Computed values

r²SCAN run on TiSi2 (space group Cmcm), (100) surface, C49 structure, axes a < c < b, 15.9 Å slab, relaxed in the 1×1 cell, a cut that shares one atomic plane's atoms between the two sides, with 1 Ti and 1 Si per cell outermost on one side and 1 Ti and 3 Si per cell on the other, on the side cut with 1 Ti and 3 Si per cell outermost, for the Ti atom 1.24 Å below the outermost atom (remark: r2SCAN probably overstates the clean faces' magnetism) finished: outward displacement from the bulk site = -0.24 Å, lateral displacement from the bulk site = 0.04 Å, Bader charge = 1.20 e, shortest Ti-Si distance = 2.491 Å, atomic magnetic moment = 0.06 μB
r²SCAN run on hafnium disilicide (HfSi2) (space group Cmcm, No. 63), (100)-oriented surface, C49 structure, axes c < a < b, 16.5 Å slab, relaxed in the 1×1 cell, a cut that shares one atomic plane's atoms between the two sides, with 1 Hf and 1 Si per cell outermost on one side and 1 Hf and 3 Si per cell on the other, on the side cut with 1 Hf and 1 Si per cell outermost, for the Si atom 1.79 Å below the outermost atom (remark: r2SCAN probably overstates the clean faces' magnetism) finished: outward displacement from the bulk site = 0.05 Å, lateral displacement from the bulk site = 0.04 Å, Bader charge = -0.50 e, shortest Si-Si distance = 2.43 Å, atomic magnetic moment = 0.00 μB
r²SCAN run on ruthenia (RuO2) (space group P4_2/mnm, No. 136), (100)-oriented surface, rutile-type structure, 17.9 Å slab, relaxed in the 1×1 cell, cut between atomic planes 0.50 Å apart, with O outermost on both sides, for the Ru atom 0.95 Å below the outermost atom finished: outward displacement from the bulk site = 0.01 Å, lateral displacement from the bulk site = 0.06 Å, Bader charge = 1.76 e, shortest Ru-O distance = 1.885 Å
r²SCAN run on platinum monosilicide (PtSi) (space group Pnma, No. 62), (101)-oriented surface, MnP-type structure, axes b < a < c, 16.3 Å slab, relaxed in the 1×1 cell, cut between atomic planes 0.78 Å apart, with Si outermost on both sides, for the Pt atom 0.66 Å below the outermost atom (remark: in r2SCAN the structure is unstable, or nearly so, even before it's strained) finished: outward displacement from the bulk site = -0.12 Å, lateral displacement from the bulk site = 0.14 Å, Bader charge = -0.93 e, shortest Pt-Si distance = 2.471 Å